Simulation summary

Task: estimate the DFT-PBEsol result for tetragonal (P42/nmc) Hf0.5Zr0.5O2 with Y on 6.25% of the cation sites and W on 3.12% of the cation sites (stress-free, one quasi-random Zr15Hf14Y2WO64 cell) (remark: not checked against measurements).
Answer: calculated Eg (counting any defect levels) 2.88 eV

Q: What does PBEsol ΔSCF on r2SCAN+rVV10 geometries give for a C atom (in CH3O; bonded to 3 H and O) of the adsorbed product of the step MeOH → OMe* + H* (MeOH dissociates at a bond to H) on GaAs(110) (clean surface) (adsorbate coverage of 0.74 per nm²) (remark: not checked against measurements; the product may have lower forms)?
A: The BE(C 1s) − BE(1s of C bonded to 3 H and O in gaseous MeOH) is -2.11 eV.

Task: estimate the HSE06 ΔSCF result for a Ge atom (bonded to 2 Si at 2.41 to 2.58 Å and 2 Ge at 2.45 to 2.46 Å; 4.2 Å from the defect's centre; 7.7 Å into the Si0.5Ge0.5 from the other interface) at interstitial H (charge -1; 7.9 Å into the Si0.5Ge0.5 from the interface) in a stack of SiO2 on Si0.5Ge0.5(001) pseudomorphic to Si (remark: atoms' shifts narrowly missed their lab check; one small model of the interface; the alloy is an ordered stand-in).
Answer: Ge 2p binding energy shift with respect to the same atom without the defect -0.73 eV

Q: What does optB88-vdW on rev-vdW-DF2 geometries give for an ordered monolayer of the phosphonic acid C18H39O3P (R-PO(OH)2 → RPO3H* + H*, R = octadecyl, H* on a surface anion) on unmodified ZrO2(001) in the monoclinic phase (2.48 molecules per square nanometre, with 2 in the computational cell) (remark: not checked against measurements; the surface may rebuild to a lower form; protons moved, so the layer isn't quite the equation's product; includes a rearrangement of the surface)?
A: The average reaction energy per adsorbate (uncoated surface and gas as reference, negative = favourable) is -5.61 eV.